{"compound": "β-Si3N4(0001) with NH2 and NH coverages of 6.0 and 6.0 nm⁻²", "system": "band of the rock of NH2 bonded to Si (3 modes per cell) at the reacting site after the step N-H* + SiMe3(NMe2) → N-SiMe2(NMe2)* + CH4, simulation cell of 1.5 nm²", "method": "r2SCAN+rVV10", "remark": "not checked against measurements; the product may have lower forms", "IR intensity per cell from the dynamic dipole normal to the surface [km/mol]": 18}
{"compound": "Ru(0001) (clean)", "system": "band of the symmetric C-H stretch of CH2 bonded to N and Ru (mixed with the symmetric C-H stretch of CH3 bonded to N; one mode per cell) at the reacting site after the step NMe2* → MeN=CH2* + H* (earlier: NMe2 is adsorbed alone), simulation cell of 1.0 nm²", "method": "rev-vdW-DF2", "remark": "not checked against measurements; the product may have lower forms", "IR intensity per cell from the dynamic dipole normal to the surface [km/mol]": 11}
{"compound": "low-cristobalite SiO2(101) (single-silanol coverage: 4.9 nm⁻²)", "system": "band of the O-H stretch of OH bonded to Hf (the 3rd highest in wavenumber of 3 such; one mode per cell) at the reacting site before the step Hf-O-H* + AlMe3 → Hf-O-AlMe2* + CH4 (earlier: HfCl4 binds at O-H and loses Cl as HCl, then H2O replaces the grafted group's Cl with OH, releasing HCl (three times)), simulation cell of 1.6 nm²", "method": "rev-vdW-DF2", "remark": "not checked against measurements", "IR intensity per cell from the dynamic dipole normal to the surface [km/mol]": 18}
{"compound": "Si(110) surface with all other sites capped by H", "system": "band of the bend of SiH bonded to Ge and two Si (2 modes per cell) beside the reacting site before the step PH3(g) → PH2* + H* (at two bonded surface atoms (bare Ge and bare Ge)), simulation cell of 1.3 nm²", "method": "rev-vdW-DF2", "remark": "not checked against measurements", "IR intensity per cell from the dynamic dipole normal to the surface [km/mol]": 2.0}